Computed values

Q: What does DFT (r2SCAN) give for K2NiF4-type MgK₂F₄ (for T = 300 K)?
A: The lattice component of thermal conductivity (κl) is 4.0 W m-1 K-1, the κL (isotopically pure) is 4.0 W m-1 K-1, the lattice thermal conductivity of a polycrystal with 100 nm grains is 3.3 W m-1 K-1, the phononic thermal diffusivity is 1.6 mm²/s, the volumetric heat capacity at constant volume is 2.48 MJ/(m³ K) and the heat-capacity-weighted phonon–phonon linewidth in per cent of frequency is 3.6.